Simulation summary

am-In<sub>2</sub>O<sub>3</sub>, In atom (bonded to 6 O at 2.09 to 2.53 Å), defect-free, quenched sample 6 by LAK on r2SCAN geometries (remark: such values missed their lab check, which had only other elements; a learned potential made the glass) -> quadrupole coupling constant C_Q of ¹¹⁵In 325 MHz
In-Zn-O in the amorphous phase (In:Zn at. ratio 2:1), In atom (with a share of the trapped electrons; neighbours O at 2.12, 2.12 and 2.18 Å; nearest metal In at 2.85 Å; 3.11 Å from the defect) at interstitial H (charge -1; as a hydroxyl; nearest metals Zn at 2.4 Å, In at 2.5 Å, Zn at 2.6 Å, In at 2.8 Å and In at 3.1 Å) by HSE06 on r2SCAN geometries (remark: such values missed their lab check, which had only other elements; a learned potential made the glass; metals trap two of the electrons, and in HSE06 such forms are almost never as stable as charge +1; includes a lasting rearrangement of the glass) -> quadrupole coupling constant C_Q of ¹¹⁵In 267 MHz, EFG asymmetry parameter η 0.47